DFT results

| Compound | Space group | Case | Functional | Remark | Result | lab value |
|---|---|---|---|---|---|---|
| (001)-oriented Ag₂ClF₂ surface | Fddd | 4.7 Å film | HSE | - | electronic DOS in a window of about ±0.2 eV centered on the Fermi energy 0.317 states/eV per atom | - |
| (100)-oriented Na₃CrO₄ surface | I4̄2m | 12.5 Å film | GAM | - | electronic DOS in a window of about ±0.2 eV centered on the Fermi energy 0.574 states/eV per atom; spin polarization near EF 99.45 %; largest local magnetic moment (spin contribution) 1.391 μ_B | - |
| D022 VPt₃ | I4/mmm | - | r²SCAN | - | electronic DOS in a window of about ±0.2 eV centered on the Fermi energy 0.751 states/eV per atom; average Fermi velocity 3.989 10⁵ m/s; spin polarization near EF 41.41 %; largest local magnetic moment (spin contribution) 1.212 μ_B | VPt3 (phase not stated): ordered moment 1 μB (for V, 1.7 K, atomically ordered) |
| CoNiSi2 | Pmc21 | (010) surface, 11.5 Å film | GGA-PBEsol | - | electronic DOS in a window of about ±0.2 eV centered on the Fermi energy 0.507 states/eV per atom | - |
| (112̄0)-oriented V₂CSn MAX phase surface | P6₃/mmc | 7.7 Å film | r2SCAN+D3(BJ)-ATM+SOC | - | electronic DOS in a window of about ±0.2 eV centered on the Fermi energy 0.772 states/eV per atom | - |
| (110)-oriented NiAg₈ surface | I4/mmm | 12.0 Å film | DFT-LDA | - | electronic DOS in a window of about ±0.2 eV centered on the Fermi energy 0.327 states/eV per atom | - |
| (100)-oriented BaGa₂Si₂ surface | Cmcm | 8.5 Å film | r2SCAN+SOC | - | electronic DOS in a window of about ±0.2 eV centered on the Fermi energy 0.203 states/eV per atom | - |
| (111)-oriented RhNi₃ surface | Pm3̄m | 4.1 Å film | PBEsol+SOC | - | electronic DOS in a window of about ±0.2 eV centered on the Fermi energy 1.590 states/eV per atom; largest local magnetic moment (spin contribution) 0.897 μ_B; magnitude of the largest atomic orbital magnetic moment 0.058 μ_B | - |
| (111)-oriented Mg₃Ga surface | Pm3̄m | 10.0 Å film | HSE | doubtful | electronic DOS in a window of about ±0.2 eV centered on the Fermi energy 0.287 states/eV per atom | - |
| (100)-oriented Ag₃Te surface | I4/mmm | 8.5 Å film | r²SCAN | - | electronic DOS in a window of about ±0.2 eV centered on the Fermi energy 0.075 states/eV per atom | - |
| (001)-oriented Fe₆AlSi₅ surface | Immm | 5.8 Å film | r²SCAN | - | electronic DOS in a window of about ±0.2 eV centered on the Fermi energy 0.722 states/eV per atom; spin polarization near EF -62.74 %; largest local magnetic moment (spin contribution) 2.125 μ_B | - |
| PdTi₂Ge₂ | P4/mbm | - | GGA-PBEsol | - | electronic DOS in a window of about ±0.2 eV centered on the Fermi energy 0.651 states/eV per atom | - |
| (001)-oriented ScBN₂ surface | C2/m | 14.6 Å film | rev-vdW-DF2 | - | electronic DOS in a window of about ±0.2 eV centered on the Fermi energy 0.116 states/eV per atom | - |
| (100)-oriented Ni₂InTe surface | Pbcm | 7.9 Å film | DFT-LDA | doubtful | electronic DOS in a window of about ±0.2 eV centered on the Fermi energy 0.686 states/eV per atom | - |
| CoTeI | Pmmn | 2D form, 2 layers | r2SCAN+rVV10 | - | electronic DOS in a window of about ±0.2 eV centered on the Fermi energy 0.326 states/eV per atom | - |
| (001)-oriented La₃FeC₃ surface | Cmcm | 10.9 Å film | GGA-PBEsol | - | electronic DOS in a window of about ±0.2 eV centered on the Fermi energy 0.719 states/eV per atom; spin polarization near EF 8.83 %; largest local magnetic moment (spin contribution) 0.558 μ_B | - |